DFT results

Calculations on hexagonal Er3CuAl3Ge2(21-30) in P-62m with DFT (r2SCAN) yield a surface energy of 1.31 J/m2. Calculations on hexagonal Ni3GaSn2(10-10) in P6/mmm (no spin) with DFT (r2SCAN) yield a surface energy of 1.19 J/m2. Calculations on hexagonal MoRu3(20-21) in P63/mmc with DFT (r2SCAN) yield a surface energy of 2.95 J/m2. With DFT (r2SCAN), we obtain for monoclinic ZrSi2O6(100) in C2/c a surface energy of 1.04 J/m2. With DFT-PBEsol, we obtain for hexagonal Ti5Si3C(10-11) in P63/mcm a surface energy of 2.49 J/m2. With DFT (LDA), we obtain for monoclinic Sc6N5(10-1) in C2/m a surface energy of 1.53 J/m2. Calculations on tetragonal ZrPtZn5(111) in P4/mmm with DFT (r2SCAN) (remark: perhaps lowered by a distortion) yield a surface energy of 1.46 J/m2. Calculations on monoclinic Zn16Si16CSb31(110) in C2 with DFT (r2SCAN) yield a surface energy of 0.66 J/m2. With DFT (r2SCAN), we obtain for tetragonal Pr5Si4(101) in P41212 a surface energy of 1.04 J/m2. With DFT (r2SCAN), we obtain for Bi2Pt2O7 pyrochlore(100) a surface energy of 1.14 J/m2. With DFT (r2SCAN), we obtain for monoclinic Y3Ni19B10(100) in C2/m (no spin) a surface energy of 2.28 J/m2. With DFT (r2SCAN), we obtain for monoclinic Sr2FeTaO6(010) in P21/c a surface energy of 1.31 J/m2.